DFT results

Sc4PdGa3 (space group Pmm2, No. 25), neutral Pd monovacancy (VPd), relative to the pure elements, supercell of 32 atoms / DFT-HSE06 (remark: doubtful: it includes the strain energy of another functional's geometry) / E_f: 2.85 eV
Zr3GeSi (space group C2/m, No. 12), neutral Zr monovacancy (VZr) (next to 2 Ge and 4 Si), relative to the pure elements, supercell of 30 atoms / rev-vdW-DF2 (remark: doubtful: it includes the strain energy of another functional's geometry) / E_f: 3.87 eV